Simulation summary

PBE0 predicts that ordered Al$_{0.5}$Ga$_{0.5}$Te$_{0.25}$Se$_{0.25}$S$_{0.5}$ in #8 (remark: doubtful: it includes the strain energy of another functional's geometry) has an energy of mixing from Ga4TeSeS2 and Al4TeSeS2 in the Cm structure of -11.48 meV/atom.